Computed values

- Ta7Ir [Pm-3]: HSE06 hybrid DFT (remark: doubtful: it includes the strain energy of another functional's geometry) E_form -0.3 eV atom⁻¹
- HfTaZn2 intermetallic [P4/mmm, No. 123]: HSE06 hybrid DFT (remark: doubtful: it includes the strain energy of another functional's geometry) E_form 0.0 eV atom⁻¹